Calculated properties

Within PBEsol, a neutral Al-on-Si antisite in PtAl4Si (R-3m) (24-atom cell, from the pure elements) is found to have an E_f of 0.49 eV.
Co2NiCu2 (R-3m, #166) was studied in PET-OMat-S (machine-learned potential), where its cell volume per atom equals 11.2 Å3/atom.
The (110) surface of Sc3Te4 (C2/m) (3.9 Å film) was studied in SOGGA, where its E_vac − EF equals 3.98 eV.
Neutral Zn_i in SrZn4Si3 (P4/mmm, #123) (cell size N_atoms = 32) was studied in BEEF-vdW, where its average DOS within approximately ±0.4 eV of the Fermi level equals 0.217 states/eV per atom.
Rb substituting for Ba in BaAg2Sn2 (I4/mmm) (1 in 5) was studied in r2SCAN, where its average DOS within approximately ±0.4 eV of the Fermi level equals 0.402 states/eV per atom.
Within PBEsol, the (10-11) face of Ba4Zn2In (R-3m, #166) (film 9.8 angstroms in thickness) is found to have an average DOS within approximately ±0.2 eV of the Fermi level of 0.910 states/eV per atom.
Neutral Cd_Sn in PbCdSnS3 (P3m1, #156) (cell size N_atoms = 24) was studied in HISS+SOC, where its computed largest gap near EF equals 0.839 eV and its computed ε(lowest unoccupied) − ε(highest occupied) equals 0.839 eV.
Within PBEsol, CoAl5 (I4/mcm, #140) is found to have an a of 6.198 Å and a c lattice constant of 9.524 Å.